{"formula": "gas-phase reaction SiMe2(NMe2)2 → SiMe(NMe2)2 + Me", "xc": "PBE0-D3(BJ)", "Si-C distance to the leaving ligand in the reactant [Å]": 1.873, "total Wiberg-Mayer bond order to the leaving ligand": 0.84, "relaxed force constant of the bond that breaks [N/m]": 280, "Bader charge on the leaving ligand in the reactant [e]": -0.72, "electronic dissociation energy to unrelaxed fragments [kJ/mol]": 423}